First-principles data

tetragonal perovskite PbTiO3, +1.2% (100) biaxial strain | LAK | computed minimum direct band gap: 3.363 eV
ordered In0.5Ga0.5S0.5Se0.5 in P3m1 | PBE+D4 | computed minimum direct band gap: 0.490 eV
rocksalt KCl, -1.2% (001) biaxial strain | DFT (PBEsol) | computed minimum direct band gap: 5.137 eV; vs expt.: unstrained KCl (NaCl type, Fm-3m): band gap = 8.5 eV
In2AlN3 in P3m1 | r2SCAN+rVV10 | computed minimum direct band gap: 0.555 eV